DFT results

We ran r2SCAN on SrPtIn2 (Cmcm) and found that its interband ε2 (3 eV) is 12 and its interband ε2 (5 eV) is 4.2.
When Ti2C (dititanium carbide) (Pbcn) is calculated with r2SCAN, the formation energy is -0.69 eV per atom.
When Ba2ScSnO6 (Fm-3m) is calculated with r2SCAN, the plasma frequency is 1.64 eV, the rms Fermi velocity is 1.56 ×10⁵ m/s, the resistivity times mean free path is 31.8 ×10⁻¹⁶ Ω m² and the spin polarisation of current is -100 %.
When MoP (Pnma) is calculated with r2SCAN, the reflectance (450 nm) is 47 %, the reflectance (550 nm) is 50 %, the reflectance (633 nm) is 54 % and the reflectance (650 nm) is 55 %.
When U2Ta3Ge4 (Pnma) is calculated with r2SCAN, the mean Bader charge (U) is 1.25 e, the mean Bader charge (Ta) is 0.80 e and the mean Bader charge (Ge) is -1.22 e.
When La6Sb5P (C2/m) is calculated with r2SCAN+rVV10, the formation energy is -1.55 eV per atom.
When Mg2Pt3Zn4 (C2/m) is calculated with r2SCAN, the mean Bader charge (Mg) is 1.62 e, the mean Bader charge (Pt) is -1.34 e and the mean Bader charge (Zn) is 0.19 e.
When Sr8PtAg2 (C2/m) is calculated with r2SCAN, the states at the Fermi level is 0.74 per eV per atom.